First-principles data

Calculations on tetragonal Hg₂SiS₄ (space group I4̄2m) with r2SCAN yield an electron effective mass of 0.21 m_0.
Calculations on a neutral V_P center (site 2 of 3) in monoclinic ordered In₀.₄Ga₀.₆P (space group C2) (30-atom supercell, referenced to the pure elements) with LDA (remark: doubtful: it includes the strain energy of another functional's geometry) yield a defect formation energy of 3.29 eV.
Calculations on SrAuSbTe3 (space group P21/m) with HSE06 yield a ΔHf of -0.66 eV/atom.
Calculations on a Si_Ge center (site 4 of 4) in monoclinic ordered Sn₀.₅Ge₀.₅ (space group Cm) (1 of 16 replaced) with r2SCAN yield a lattice parameter a of 16.08 Å, a lattice parameter b of 4.321 Å, a c of 7.484 Å, a mean dopant–neighbour distance over the 4 closest atoms of 2.587 Å and a ΔV/V (per-atom volumes) of -0.415 %.
With HSE06, we obtain for tetragonal Rb₂CuAuCl₆ (space group I4/mmm) a calculated max. energy gap near EF of 2.252 eV.
Calculations on tetragonal AuAgIn₄(101) surface (space group P4/mmm) (3.8 Å thin film) with r2SCAN yield a mean nearest-neighbour distance of 2.780 Å, a film thickness (nucleus to nucleus) of 1.470 Å and a shortest interatomic distance of 2.772 Å.
Calculations on a 2D slab of orthorhombic LiZnCl₃ (space group Cmc2₁) (1L) with vdW-DF3-opt2 (remark: doubtful) yield an orientationally averaged effective hole mass (harmonic average) of 1.214 m_0.
Calculations on a neutral Br vacancy in a sheet of PtSe2Br2 (20-atom cell) with r2SCAN+rVV10 yield a total magnetic moment per cell of 1 μ_B and a largest atomic spin magnetic moment of 0.367 μ_B.
Calculations on trigonal LaAg₃Sb₂(101̄0) surface (space group P3̄m1) (4.0 Å thin film) with mBEEF (remark: doubtful: it includes the strain energy of another functional's geometry) yield a surface formation energy of 0.79 J m-2.
With r2SCAN, we obtain for the (11-20) surface of Sc2SiS (space group R-3m) (3.7 Å film) a surface formation energy of 1.21 J m-2.
With PBEsol, we obtain for cubic YAg₂Al(110) surface (space group Fm3̄m) (4.8 Å thin film) a calculated VBM–CBM gap of 0.00 eV.
Calculations on tetragonal CaFeCoC₂ (space group I4̄m2) with PBEsol yield a N(E) within ~0.4 eV of EF of 0.418 states/eV per atom.
Calculations on a neutral V_O center (site 1 of 5) in triclinic CoBiAsO₅ (space group P1̄) (supercell size: 32 atoms) with PBEsol+DMFT yield a largest paramagnetic-state d-shell local moment at long times of 2.878 μ_B and a maximum instantaneous local moment of a d shell of 2.901 μ_B.
Calculations on rhombohedral Hf₂CSn (space group R3̄m) with r2SCAN yield a N(E) within ~0.4 eV of EF of 0.426 states/eV per atom.
Calculations on orthorhombic Ba₂PtSi(010) surface (space group Amm2) (5.0 Å thin film) with HSE06 yield a workfunction of 1.85 eV.
With HSE03, we obtain for C substituting for B (site 2 of 2) in TaNb2AlB8 (space group P6/mmm) (1 in 32) a N(E) within ~0.4 eV of EF of 0.235 states/eV per atom.
Calculations on the (11-20) surface of TaFeB4 (space group P6/mmm) (4.6 Å film) with HSE06 yield a magnetic moment per atom of 0.33 μ_B/atom.
With HSE06, we obtain for a (001)-oriented film of MgZr (~10 Å slab cut parallel to {100} of the cubic parent structure, with Cd occupying the outermost Mg sites) a workfunction of 3.53 eV.
Calculations on the (0001) surface of Pd6AuIn8 (space group R-3) (11.0 Å film) with HSE06 yield a calculated VBM–CBM gap of 0.00 eV.
Calculations on a neutral V_Cu center in orthorhombic SrYCuS₃ (space group Cmcm) (supercell size: 36 atoms) with r2SCAN yield an average outward displacement of the defect's nearest neighbors of 0.112 Å and a maximum atomic displacement in the host lattice of 0.125 Å.
Calculations on Br substituting for O (4-fold site) in BaSiP2O8 (space group C2/m) (1 in 24) with TASK yield a calculated highest occupied to lowest unoccupied eigenvalue gap of 2.047 eV.
Calculations on a neutral Sn_Cu center in trigonal PdCuSn₂ (space group P3̄m1) (supercell size: 36 atoms) with HSE06 yield a N(E) within ~0.4 eV of EF of 0.289 states/eV per atom.
Calculations on cubic ScAgZn₂(110) surface (space group Fm3̄m) (9.0 Å thin film) with HSE06 yield a N(E) within ~0.2 eV of EF of 0.279 states/eV per atom.
With r2SCANh, we obtain for a Ge_Zn center in monoclinic Ba₂ZnO₃ (space group C2/c) (1 of 4 replaced) a calculated max. energy gap near EF of 3.162 eV and a calculated highest occupied to lowest unoccupied eigenvalue gap of 3.162 eV.
With AM05, we obtain for rhombohedral PdNiCu₂ (space group R3̄m) a N(E) within ~0.2 eV of EF of 0.750 states/eV per atom, a Fermi-surface average of vF of 3.982 10⁵ m/s and a largest atomic spin magnetic moment of 0.040 μ_B.
Calculations on a (11-20) film of PdSnSe2 (about 8 Å thick (on the ordered crystal's own axes), with Fe for the outermost Sn) with r2SCAN yield a workfunction of 5.35 eV.
With r2SCAN, we obtain for a neutral V_Al center (site 2 of 2) in triclinic LiHAlPO₅ (space group P1̄) (supercell size: 36 atoms) (remark: doubtful: differences from other cells or methods may come from unequal k-meshes, smearings or other settings) a largest atomic spin magnetic moment of 0.402 μ_B.
Calculations on hexagonal ordered Ba₀.₇₅Sr₀.₂₅ (space group P6̄m2) with rev-vdW-DF2 (remark: doubtful: it includes the strain energy of another functional's geometry) yield a ΔHf of 0.03 eV/atom.
Calculations on a neutral V_Al center (site 2 of 3) in rhombohedral Ga₂Al₃N₄P (space group R3m) (supercell size: 30 atoms) with LDA yield a N(E) within ~0.4 eV of EF of 0.071 states/eV per atom.
With PBEsol, we obtain for orthorhombic Rb₂KV₃Cl₁₈ (space group Imm2) (remark: doubtful) an orientationally averaged effective hole mass (harmonic average) of 1.623 m_0.
With LDA, we obtain for a neutral Rb_Sr center in tetragonal Rb₂SrCaAs₂ (space group P4̄m2) (24-atom supercell, referenced to the pure elements) (remark: doubtful: it includes the strain energy of another functional's geometry) a defect formation energy of 2.55 eV.
With r2SCAN+rVV10, we obtain for cubic Ta₂MnFe (space group Fm3̄m) a N(E) within ~0.2 eV of EF of 0.618 states/eV per atom, a Fermi-surface average of vF of 3.413 10⁵ m/s, a spin polarisation near the Fermi level of 64.07 % and a largest atomic spin magnetic moment of 1.530 μ_B.